Simulation summary

* an adlayer of SiCl on Mo(321), 1.11 nm² cell: optB88-vdW//rev-vdW-DF2 mean energy of formation per adspecies at a surface density of 7.2 nm⁻², relative to SiH4(g), HCl(g) and H2(g) -2.41 eV, mean energy of formation per adspecies at a surface density of 9.0 nm⁻², relative to SiH4(g), HCl(g) and H2(g) -2.16 eV, mean energy of formation per adspecies at a surface density of 9.9 nm⁻², relative to SiH4(g), HCl(g) and H2(g) -2.02 eV
* [Pb(C2O4)(H2O)3](aq), square pyramidal, singlet, ligand bound by 2 carboxyl O; ligand, in any protonation state: oxalate: B3LYP-D4/C-PCM with 12 explicit outer waters mean coordination bond length ⟨Pb–O(carboxyl)⟩ 2.462 angstrom, mean Pb–O(aqua) distance 2.613 angstrom, number of H-bonds donated to outer-shell waters 5, number of H-bonds accepted from outer-shell waters 5
* an adlayer of atomic N on Si-terminated HfSi(210) (axes b < c < a), 1.07 nm² cell: harmonic free energies on optB88-vdW//rev-vdW-DF2 (remark: not checked against measurements; rough, and ignores reactions; a lower bound, as no denser layer was counted) coverage in equilibrium with 10 Pa of N2 at 200 °C 15.9 per nm², coverage in equilibrium with 10 Pa of N2 at 300 °C 15.9 per nm², coverage in equilibrium with 10 Pa of N2 at 400 °C 15.9 per nm²
* quartz (silicon(IV) oxide) (space group P3_221), Ir_i, spin-polarized, total moment 0 μB at charge state -1 and 1 μB at charge state -2, not the lowest-energy structure but a metastable one at charge state -1: DFT (r2SCAN) offset ΔQ of the potential energy curve minima for charge states -1 and -2 4.53 amu^½ Å, maximum displacement of any atom between the q = -1 and q = -2 geometries 0.30 angstrom
* an adlayer of SiH3 on Si-terminated ZrSi2(021) (axes c < a < b), 0.92 nm² cell: optB88-vdW//rev-vdW-DF2 (remark: not checked against measurements) mean reaction energy per adsorbate for forming the adlayer from SiH4(g) and H2(g), at 1.1 nm⁻² -1.09 eV, mean reaction energy per adsorbate for forming the adlayer from SiH4(g) and H2(g), at 2.2 nm⁻² -1.03 eV, mean reaction energy per adsorbate for forming the adlayer from SiH4(g) and H2(g), at 3.3 nm⁻² -0.86 eV, mean reaction energy per adsorbate for forming the adlayer from SiH4(g) and H2(g), at 4.4 nm⁻² -0.79 eV, mean reaction energy per adsorbate for forming the adlayer from SiH4(g) and H2(g), at 5.5 nm⁻² -0.73 eV, mean reaction energy per adsorbate for forming the adlayer from SiH4(g) and H2(g), at 6.6 nm⁻² -0.65 eV
* Ta2N (space group P-31m): optB88-vdW//rev-vdW-DF2 (remark: not checked against measurements) ΔHf(298 K) from Ta(s) and N2(g, 1 bar), harmonic approximation -1.003 eV per atom
* H interstitial in amorphous InGaZnO4 (cooling rate 3 K/ps), OH species in charge state -1, O–Zn bond length 1.99 Å, O–In bond length 2.32 Å, nonbonded H···O 2.29 Å to the next O: DFT (r2SCAN) (remark: a learned potential made the glass; this method's wavenumbers just missed their lab check) harmonic O-H stretching frequency 3786 cm⁻¹, O–H distance 0.962 angstrom, q_Bader(H) 0.56 e
* fluorinated (-111) facet of m-ZrO2 carrying 18.0 F per square nanometre, ligand transfer F* + Si(CH3)4 → CH3* + SiF(CH3)3, which hands CH3 to a top Zr atom (originally bonded to 5 F and 3 O), lateral cell area of 1.33 nm²: RPBE//r2SCAN+rVV10 (remark: not checked against measurements; other bonds change too; the starting site has a lower form; the surface is metastable, as it has a lower form) ΔE_rxn (separated reactants → adsorbed products, before desorption) 1.95 eV
* gaseous MnBr(CO)2, name: bromodicarbonylmanganese: CCSD(T)//ωB97X-D3(BJ) (remark: not checked against measurements; a ground state's spin is unsure) adiabatic electron affinity 1.78 eV, anion vertical detachment energy 2.19 eV
* N vacancy with added H near the interface of pseudomorphic Al0.25Ga0.75N on GaN(0001), 1.6 Å deep in GaN, interface 1, Ga-face (0001) GaN/Al0.25Ga0.75N: hybrid DFT (HSE06) (remark: one site in one model; its depth differs with its charge; not checked against measurements) energy required to remove the H atom to a free neutral atom at fixed defect charge +1 1.21 eV
* a-HfO2 slab with 6.7 surface OH per nm², reaction [C2H5O]* + HfCl4 → Cl* + [C2H5O]HfCl3 at a full inhibitor layer of ethanol (bound by EtOH + OH* → C2H5O* + H2O; 5.9 per nm²), lateral cell area: 1.19 nm²: rev-vdW-DF2//r2SCAN+rVV10 (remark: not checked against measurements; one patch of a glass that a learned potential made) overall reaction energy, separated reactants to separated products -0.32 eV
* an uncharged 180° domain wall in an SnS-type monolayer of GeS, started on a row with an upper metal, two walls per 6 cells: DFT (LDA) (remark: not checked against measurements; the wall may be at a saddle, and functionals differ widely) domain wall formation energy (< 0 when stripe domains are lower in energy) 54.09 meV/Å, max. polar off-centering between DWs divided by the monodomain value 0.81
* clean Ru(0001), reaction [C5H6O2]H* + Hf(NMe2)4 → [C5H6O2]Hf(NMe2)3* + HNMe2 (Hf(NMe2)4 = tetrakis(dimethylamido)hafnium) at a full inhibitor layer of acetylacetone (enol) (bound by Hacac → C5H7O2* + ½ H2; 2.5 per nm²), less one molecule per cell,, lateral cell area: 1.57 nm²: optB88-vdW//r2SCAN+rVV10 (remark: not checked against measurements; a higher saddle may lie on the way; an unconfirmed saddle) ETS − E(separated reactants) -0.90 eV, activation energy Ea referenced to the adsorbed state 0.20 eV
* MnP-type NiSi (space group Pnma), O migration by the interstitial mechanism, path: the lowest for long-range travel along one line: DFT (r2SCAN) (remark: a rival form or path lies close; not checked against measurements) lowest eigenvalue of the saddle-point elastic dipole tensor relative to the orientation-averaged ground state (positive for lattice expansion) -7.6 eV, intermediate principal value of the saddle-point elastic dipole tensor relative to the orientation-averaged ground state (positive = expansive) -1.0 eV, largest principal value of the saddle-point elastic dipole tensor relative to the orientationally averaged ground-state dipole tensor (positive for lattice expansion) 5.0 eV
* bare W(110), reaction HfCp(NMe2)3 → C11H22HfN3* + H* (by C-H scission; HfCp(NMe2)3 = (cyclopentadienyl)tris(dimethylamido)hafnium) at a full inhibitor layer of C6H6 (bound by C6H6 → C6H5* + ½ H2; 2.7 per nm²), less one molecule per cell,, 1.48 nm² cell: r2SCAN+rVV10 qB(reacting W, TS) from Bader charge analysis 0.21 e, qB(reacting C, TS) from Bader charge analysis -0.43 e, qB(reacting H, TS) from Bader charge analysis -0.10 e
* B-Ta2O5 (space group C2/c), Mo on Ta's site: hybrid DFT (HSE06) photoluminescence linewidth at 300 K for recombination of a valence-band hole with the defect in charge state 0 0.73 eV
* wurtzite zinc monoxide (space group P6_3mc), Sn_Zn, charge +1, spin 1/2, about C3v symmetry, nucleus: Zn with 4 O at 1.94 to 2.04 Å, 3.32 Å from the atom with the most spin, mean of 6 alike: r2SCAN on HSE06 geometries (remark: probably depends on the cell's size; the isotropic part lacks core polarization) isotropic part of the zinc-67 hyperfine coupling 17.7 MHz, ⁶⁷Zn dipolar hyperfine coupling T (A∥ = a_iso + 2T) 0.21 MHz
* amorphous HfO2 between W(110) electrodes, mean line of the regular O atoms 3 to 5.5 Å from the metal in the amorphous HfO2 in a stack: r2SCAN ΔSCF (remark: one small model of the interface; the stack has a lower, rebuilt form; the oxide's binding energies are probably too high) binding energy of the oxygen 1s core level from the Fermi energy, calibrated using one experimental line 530.76 eV
* clean Co(0001), Cl atom (in Cl3Hf; bonded to Hf; one of 2 alike) of the adsorbed product of the step HfCl4 → HfCl3* + Cl*, areal coverage of 1.19 per square nanometer: PBEsol ΔSCF on r2SCAN+rVV10 geometries (remark: not checked against measurements; the product may have lower forms) Cl 2p3/2 BE shift (after adding the work function of the surface without adsorbates, reference: Cl attached to Hf in HfCl4 vapor) -2.32 eV
* Nd-doped anatase TiO2 with 2 Nd substituting for Ti and 1 oxygen vacancy per 12 formula units, most stable configuration found, fully relaxed cell, P1 symmetry: DFT-PBEsol (remark: not checked against measurements; the anatase cell is partly reconstructed; 4f levels left out) computed Eg 2.91 eV
* MgO (space group Fm-3m), vacancy of O, charge +1, spin 1/2, about Oh symmetry, nucleus: Mg with 6 O at 2.09 to 2.14 Å, 2.91 Å from the atom with the most spin, mean of 24 alike: hybrid DFT (HSE06) e²qQ/h for ²⁵Mg 1.07 MHz, EFG asymmetry (Vxx − Vyy)/Vzz 0.53, Voronoi spin population of the atom 0.001 electrons
* insertion reaction SiH2Cl2 + SiH2 → SiH3SiHCl2 in the gas phase: ωB97X-D3(BJ) Si···H separation in the product after cleavage of this bond 3.15 angstrom, Mayer bond order of the broken Si-H bond in the product 0.00, Si-Si distance (new bond in the product) 2.32 Å, Si-Si Mayer bond order (new bond in the product) 0.93, Si-H distance in the product (new bond) 1.49 angstrom, Si–H Mayer bond order in the product (new bond) 0.95
* non-crystalline In-Ga oxide of metal composition In:Ga = 2:1, O atom (of those within 4 Å) whose 1s level changes most at interstitial H (charge -1): HSE06 on r2SCAN geometries (remark: such values missed their lab check; a learned potential made the glass; some sites include a lasting rearrangement of the glass; most sites probably have a lower form) ¹⁷O NMR quadrupolar coupling magnitude abs(C_Q), averaged over 8 sites 4.45 MHz, ¹⁷O C_Q magnitude (min of 8 sites) 2.56 MHz, maximum absolute nuclear quadrupole coupling constant C_Q of oxygen-17 among 8 sites 6.27 MHz, 1σ spread in the magnitude of C_Q(¹⁷O) across 8 sites 1.17 MHz
* adsorbed Si2H6 on the silicon-terminated (210) surface of TiSi (indexed with b < c < a): rev-vdW-DF2 (remark: this method missed its lab check on binding energies; an adsorbate has partly split) Gibbs free energy change on adsorption (harmonic) at 200 °C and 10 Pa -0.57 eV, Gibbs free energy change on adsorption (harmonic) at 300 °C and 10 Pa -0.30 eV, Gibbs free energy change on adsorption (harmonic) at 400 °C and 10 Pa -0.02 eV
* third intermediate in the aqueous cleavage of the Si-O bond of Si(OH)F2-OSiH3 (a cluster model of SiO2) by NH2OH (by its O), 3 further explicit waters, etchant at 1 mol/L, associative path; at this point: adduct: ωB97M-V/SMD//B3LYP-D4 Wiberg bond index (WBI) for the Si-O bond to the departing group 0.37, net atomic charge of the silicon centre from intrinsic atomic orbitals 1.89 e, charge of the departing O atom in the intrinsic atomic orbital basis -0.83 e
* gas-phase reaction PdMe2(PMe3)2 → PdMe2(PMe3) + PMe3: ωB97M(2)//PBE0-D3(BJ) (remark: not checked against measurements) bond dissociation energy at 298 K (as an enthalpy) 154.7 kJ mol⁻¹
* hydrogenated amorphous silicon carbonitride (SiCN:H) with 39% H (modelled as Si36N22C28H54), reaction Si-CH3 + HCl → Si-Cl + CH4 of one molecule with one Si-CH3 bond, at one 1.87 Å bond picked as typical, with the attacked Si bonded to 1 H and 3 C, and the leaving C to 3 H and 1 Si at angles of 105°, 113° and 114° to the bond, with the molecule beside it, before it reacts: r2SCAN+rVV10 (remark: the glass is a bond-switching model) partial charge of the attacked silicon from Bader analysis 2.74 e, Bader effective charge of the departing C atom -0.73 e, Bader charge on the Cl atom of the molecule -0.50 e, Bader effective charge of the H atom that undergoes transfer 0.40 e
* the aqueous cleavage of the Si-N bond of Si(NH2)2F-NHSiH3 (a cluster model of silicon nitride) by F⁻, 4 further explicit waters, etchant at 1 mol/L, an alternative to the lowest path found, associative path: PBE0-D3(BJ)/SMD//B3LYP-D4 (remark: this method missed its lab check; ωB97M-V's Si-N barriers are far below those from measured etch rates) Δ‡G at 25 °C (greatest increase from the reactants or any preceding local minimum) 83.0 kJ mol⁻¹
* ligand-transfer intermediate in the gas-phase reaction InCl3 + BH3 → InHCl2 + BH2Cl, S = 0, new bonds formed and old bonds not yet broken: PBE0-D3(BJ)//ωB97X-D3(BJ) (remark: not checked against measurements) H − H(separated reactants) at 298 K -78.4 kJ mol⁻¹
* interstitial H in amorphous In-Ga-Zn oxide (In:Ga:Zn = 1:3:6), mean over samples: HISS (remark: a learned potential made the glass; the activation energy is too high, to judge by measurements) long-range migration enthalpy Em from the ground-state site, q = +1 1.39 eV
* a-Al2O3 slab with 7.2 surface OH per nm², reaction MoF6 → MoF5* + F* at a full inhibitor layer of (dimethylamino)trimethylsilane (bound by SiMe3(NMe2) + H* → SiC3H9* + C2H7N; 2.7 per nm²), surface cell area 1.11 nm², p = 10 Pa: transition-state theory on optB88-vdW//r2SCAN+rVV10 (remark: not checked against measurements; one patch of a glass that a learned potential made; the slab has a lower form; with estimated vibrations) base-10 logarithm of the unimolecular rate constant from the adsorbed state in s⁻¹ at 400 °C -8.1
* Ti(CH3CH(CH3)O)4 adsorbed on Si-terminated C49-TiSi2(021) (axes a < c < b): rev-vdW-DF2 change in zero-point energy upon adsorption 0.04 eV, net Bader charge of the adsorbate -0.70 e, ΔΦ_ads at an area of 1.9 nm² per adsorbate -1.20 eV, highest adsorbate normal-mode frequency (harmonic approximation) 3038 cm⁻¹